Q: What does PBEsol give for the band of the antisymmetric C-H stretch of CH3 bonded to Si (6 modes per cell) at the reacting site after the step O-H* + SiMe3Cl → O-SiMe3* + HCl on hydroxylated α-Al2O3(0001) slab bearing 15.3 bridging OH per square nanometer of surface (1.4 nm² per periodic cell) (remark: the product may have lower forms)?
A: The mean length of the stretching bonds is 1.104 Å.

Task: estimate the PBEsol result for the band of the Ge-H stretch of GeH bonded to Ge and two Si (one mode per cell) at the reacting site after the step H2O(g) → OH* + H* (at the two atoms of one dimer (bare Ge and bare Ge)) on Si(001)-2×1 with adsorbed H on all spectator sites (2.4 nm² per periodic cell) (remark: the product may have lower forms).
Answer: mean length of the stretching bonds 1.546 Å

Q: What does r2SCAN+rVV10 give for the band of the Si-O stretch of OH bonded to Si (mixed with the motion of the slab's own bonds; bend of OH bonded to Si; the higher in wavenumber of 2 such; one mode per cell) at the reacting site after the step O-H* + SiPh(OMe)3 → O-SiPh(OMe)2* + MeOH on hydroxylated α-cristobalite SiO2(101) (single silanols, 4.9 OH/nm²) (1.6 nm² per periodic cell) (remark: the product may have lower forms)?
A: The mean length of the stretching bonds is 1.607 Å, the Cartesian force constant between the bond's two atoms (along the bond) is 29.7 eV/Å² and the share of the named motion in the band is 48 %.

Q: What does r2SCAN+rVV10 give for the band of the N-H stretch of hydrogen-bonded NH2 bonded to two Si (the higher in wavenumber of 2 such; one mode per cell) at the reacting site after the step N-H* + MoCl5 → N-MoCl4* + HCl on β-Si3N4(0001) with 6.0 NH2 and 6.0 NH per nm² (1.5 nm² cell) (remark: the product may have lower forms)?
A: The mean length of the stretching bonds is 1.033 Å, the Cartesian force constant between the bond's two atoms (along the bond) is 32.9 eV/Å² and the hydrogen-bond length from H to N is 1.91 Å.

Task: estimate the r2SCAN+rVV10 result for the band of the O-H stretch of hydrogen-bonded OH bonded to Hf (one mode per cell) on a-HfO2 terminated by OH at an areal density of 6.7 nm⁻² (1.2 nm² per periodic cell) (remark: one small patch, and a learned potential made the glass).
Answer: mean length of the stretching bonds 0.970 Å, Cartesian force constant between the bond's two atoms (along the bond) 45.8 eV/Å² and hydrogen-bond length from H to O 2.19 Å